Calculated properties

| crystal | symmetry | method | remark | result |
|---|---|---|---|---|
| BaAg₃ | R-3m | DFT-r2SCAN | metallic, and in good metals electrons carry most of the heat | B/G 2.42; speed of longitudinal sound waves 3.06 km/s; transverse speed of sound 1.58 km/s; average elastic wave velocity vm 1.77 km/s; Debye temperature 175 K; minimum lattice thermal conductivity 0.38 W/m·K |
| Ti₂O(PO₄)₂ | C2/m | r²SCAN shifted to the HSE06 gap | - | long-wavelength refractive index 1.97; high-frequency dielectric constant 3.87; 589 nm refractive index 2.03; double refraction at long wavelengths 0.057; refractive-index anisotropy at 589 nm 0.070; Abbe number Vd 22 |
| Na₂Ba₆Si₄O₁₅ | P2₁/c | r²SCAN shifted to the HSE06 gap | - | energy at which direct absorption first reaches 1 per micrometre 6.45 eV; calculated absorption edge offset above Eg 0.53 eV; energy at which direct absorption first reaches 10 per micrometre 7.18 eV; α_direct at λ = 589 nm 0.00 per μm; theoretical maximum power conversion efficiency of a 0.5 μm thick solar cell from direct absorption 0.0 % |
| Cs₃AuSn₄ | Pmmn | DFT-r2SCAN | - | mean atomic volume 44 Å3/atom |
| V₄SnC₂As | P-6m2 | DFT-r2SCAN | - | K0 169 GPa |
| Am₆HfO₁₂ | R-3 | DFT-r2SCAN | - | O 2p electron count per atom (filled states) 4.7; normalized first moment of the occupied O 2p projected density of states about EF -3.94 eV |
| InAlVF₆ | P312 | r²SCAN + SOC | - | magnetic anisotropy energy density 0.040 MJ/m³; magnetic anisotropy energy (MAE) 0.035 meV per magnetic atom; spin magnetization μ₀M 0.25 T |
| Ba3Cu2As4 | C2/m | r²SCAN+rVV10 | - | solar absorptivity of the opaque material 59 %; visible transmittance T_vis at a film thickness of 10 nm 33 %; spectral width of the hyperbolic regime 0.00 eV; average imaginary part of the interband relative permittivity (800–2500 nm) 15 |